r2SCAN+rVV10 with HSE06 band edges predicts that R-3m ScAlCO (01-12)/P42/nmc HfO2 (101) has a valence-band edge of ScAlCO above that of HfO2 of 4.18 eV and a conduction-band edge of ScAlCO above that of HfO2 of -0.957 eV. r2SCAN+rVV10 with HSE06 band edges gives P31c Si3N4(10-10) on Pm-3m PbTiO3(110) a valence-band edge of Si3N4 above that of PbTiO3 of 0.690 eV and a conduction-band edge of Si3N4 above that of PbTiO3 of 4.13 eV. r2SCAN+rVV10 with HSE06 band edges predicts that P63mc AlN(10-10) on P42/mnm MgF2(110) has a valence-band edge of AlN above that of MgF2 of 4.15 eV and a conduction-band edge of AlN above that of MgF2 of 0.166 eV. r2SCAN+rVV10 with HSE06 band edges gives I41/a BaWO4 (001)/P-4m2 InGaAs2 (001) [zincblende (100)] a valence-band edge of BaWO4 above that of InGaAs2 of -4.37 eV and a conduction-band edge of BaWO4 above that of InGaAs2 of 1.28 eV. r2SCAN+rVV10 with HSE06 band edges gives Fm-3m CdF2 (111)/R-3m CdCl2 (0001) a valence-band edge of CdF2 above that of CdCl2 of -0.0616 eV and a conduction-band edge of CdF2 above that of CdCl2 of 0.301 eV. r2SCAN+rVV10 with HSE06 band edges gives Fm-3m LiBr (110)/I-42d ZnSiAs2 (110), fit 2 a valence-band edge of LiBr above that of ZnSiAs2 of -3.02 eV and a conduction-band edge of LiBr above that of ZnSiAs2 of 1.42 eV. r2SCAN+rVV10 with HSE06 band edges predicts that P42/mnm SnO2 (100)/P3121 Se (10-10) has a valence-band edge of SnO2 above that of Se of -2.77 eV and a conduction-band edge of SnO2 above that of Se of -1.50 eV. r2SCAN+rVV10 with HSE06 band edges predicts that P63mc ZnO (10-10)/C2/m HgCdO2 (100) has a valence-band edge of ZnO above that of HgCdO2 of -0.339 eV and a conduction-band edge of ZnO above that of HgCdO2 of 0.332 eV. r2SCAN+rVV10 with HSE06 band edges gives Fm-3m LiCl (100)/I41/a BaWO4 (001) a valence-band edge of LiCl above that of BaWO4 of 1.20 eV and a conduction-band edge of LiCl above that of BaWO4 of 2.87 eV. r2SCAN+rVV10 with HSE06 band edges gives Pm-3m SrTiO3 (100)/I41/a SrMoO4 (001) a valence-band edge of SrTiO3 above that of SrMoO4 of 2.01 eV and a conduction-band edge of SrTiO3 above that of SrMoO4 of 0.165 eV. r2SCAN+rVV10 with HSE06 band edges predicts that Fm-3m PbS (111)/P-62m CaAgP (10-10) has a valence-band edge of PbS above that of CaAgP of -1.09 eV and a conduction-band edge of PbS above that of CaAgP of -0.785 eV. r2SCAN+rVV10 with HSE06 band edges predicts that P63/mmc MoS2(0001) on P4/nmm SnO(001) has a valence-band edge of MoS2 above that of SnO of -1.01 eV and a conduction-band edge of MoS2 above that of SnO of 0.189 eV. r2SCAN+rVV10 with HSE06 band edges predicts that R-3c LaAlO3 (10-14)/R-3m RbLaO2 (10-14), fit 2 has a valence-band edge of LaAlO3 above that of RbLaO2 of -0.781 eV and a conduction-band edge of LaAlO3 above that of RbLaO2 of -0.283 eV. r2SCAN+rVV10 with HSE06 band edges predicts that Pnma LaGaO3 (100)/Amm2 BaTiO3 (010) has a valence-band edge of LaGaO3 above that of BaTiO3 of -0.208 eV and a conduction-band edge of LaGaO3 above that of BaTiO3 of 1.78 eV. r2SCAN+rVV10 with HSE06 band edges gives Fd-3m ZnAl2O4 (100)/Fd-3m ZnGa2O4 (100), fit 2 a valence-band edge of ZnAl2O4 above that of ZnGa2O4 of 0.216 eV and a conduction-band edge of ZnAl2O4 above that of ZnGa2O4 of 1.84 eV. r2SCAN+rVV10 with HSE06 band edges gives P3221 SiO2(10-10) on Fm-3m HfO2(110) a valence-band edge of SiO2 above that of HfO2 of -0.0315 eV and a conduction-band edge of SiO2 above that of HfO2 of 2.40 eV. r2SCAN+rVV10 with HSE06 band edges gives I4/mmm SnF4 (001)/Pnma YCuS2 (100) a valence-band edge of SnF4 above that of YCuS2 of -4.79 eV and a conduction-band edge of SnF4 above that of YCuS2 of -1.89 eV. r2SCAN+rVV10 with HSE06 band edges predicts that Fm-3m MgS (100)/P42/nmc HfO2 (101), fit 4 has a valence-band edge of MgS above that of HfO2 of 1.97 eV and a conduction-band edge of MgS above that of HfO2 of -0.502 eV. r2SCAN+rVV10 with HSE06 band edges gives I4/mmm Sr4As2O (001)/Pmc21 AlInN2 (010) [wurtzite (10-10)] a valence-band edge of Sr4As2O above that of AlInN2 of 0.977 eV and a conduction-band edge of Sr4As2O above that of AlInN2 of 0.210 eV. r2SCAN+rVV10 with HSE06 band edges predicts that Pm-3m SrTiO3 (110)/I-42d MgGeP2 (110) has a valence-band edge of SrTiO3 above that of MgGeP2 of -2.96 eV and a conduction-band edge of SrTiO3 above that of MgGeP2 of -1.71 eV. r2SCAN+rVV10 with HSE06 band edges predicts that Pnma Mg2SiO4 (101)/Imma Zn2SnO4 (101) [spinel (111)] has a valence-band edge of Mg2SiO4 above that of Zn2SnO4 of -0.678 eV and a conduction-band edge of Mg2SiO4 above that of Zn2SnO4 of 3.29 eV. r2SCAN+rVV10 with HSE06 band edges predicts that Pnma SrGd2O4(001) on P42/nmc ZrO2(100) (remark: 4f levels left out) has a valence-band edge of SrGd2O4 above that of ZrO2 of 1.31 eV and a conduction-band edge of SrGd2O4 above that of ZrO2 of 0.707 eV. r2SCAN+rVV10 with HSE06 band edges predicts that F-43m AlAs (110)/P63mc InN (11-20) has a valence-band edge of AlAs above that of InN of 0.769 eV and a conduction-band edge of AlAs above that of InN of 2.06 eV. r2SCAN+rVV10 with HSE06 band edges predicts that Pnma SrSnO3 (001)/Pbam Bi2Al4O9 (100) has a valence-band edge of SrSnO3 above that of Bi2Al4O9 of -0.452 eV and a conduction-band edge of SrSnO3 above that of Bi2Al4O9 of -0.738 eV. r2SCAN+rVV10 with HSE06 band edges predicts that F-43m AlP(110) on I-42d CaGeN2(110), fit 2 has a valence-band edge of AlP above that of CaGeN2 of 1.11 eV and a conduction-band edge of AlP above that of CaGeN2 of -0.636 eV. r2SCAN+rVV10 with HSE06 band edges predicts that Fm-3m LiI (100)/F-43m TmNiSb (110) (remark: 4f levels left out) has a valence-band edge of LiI above that of TmNiSb of -3.19 eV and a conduction-band edge of LiI above that of TmNiSb of 1.39 eV. r2SCAN+rVV10 with HSE06 band edges predicts that F-43m AlP (110)/C2/m AlNbO4 (20-1), fit 2 has a valence-band edge of AlP above that of AlNbO4 of 1.93 eV and a conduction-band edge of AlP above that of AlNbO4 of -0.917 eV. r2SCAN+rVV10 with HSE06 band edges gives Pm-3m KZnF3(110) on Pnma LaGaO3(100) a valence-band edge of KZnF3 above that of LaGaO3 of -1.63 eV and a conduction-band edge of KZnF3 above that of LaGaO3 of -0.754 eV. r2SCAN+rVV10 with HSE06 band edges gives Fm-3m CsF (100)/I4/mmm Na2HgO2 (001) a valence-band edge of CsF above that of Na2HgO2 of -2.72 eV and a conduction-band edge of CsF above that of Na2HgO2 of 1.83 eV. r2SCAN+rVV10 with HSE06 band edges gives P-3m1 La2O3(0001) on P-3m1 CaMg2N2(0001) a valence-band edge of La2O3 above that of CaMg2N2 of -2.75 eV and a conduction-band edge of La2O3 above that of CaMg2N2 of -0.786 eV. r2SCAN+rVV10 with HSE06 band edges gives I4/mmm Ba2HfS4(001) on Fm-3m LiI(100) a valence-band edge of Ba2HfS4 above that of LiI of 0.722 eV and a conduction-band edge of Ba2HfS4 above that of LiI of -2.62 eV. r2SCAN+rVV10 with HSE06 band edges gives P21/c HfO2(10-1) on P21/m TiS3(001) a valence-band edge of HfO2 above that of TiS3 of -0.800 eV and a conduction-band edge of HfO2 above that of TiS3 of 3.78 eV.